First-principles data

Q: What does DFT-r2SCAN give for LaY2Sn7 [Cmmm]?
A: The Sn 5s orbital occupancy per atom is 1.5, the occupied Sn 5s band centre relative to E$_F$ is -7.12 eV, the Sn 5p orbital occupancy per atom is 2.5 and the occupied Sn 5p band centre relative to E$_F$ is -2.65 eV.

Task: estimate the DFT-r2SCAN result for hexagonal MnFeGe [P$\bar{6}$2m].
Answer: Mn 3d orbital occupancy per atom 5.8, occupied Mn 3d band centre relative to E$_F$ -2.54 eV, Fe 3d orbital occupancy per atom 6.9, occupied Fe 3d band centre relative to E$_F$ -2.14 eV, Ge 4s orbital occupancy per atom 1.5 and occupied Ge 4s band centre relative to E$_F$ -9.75 eV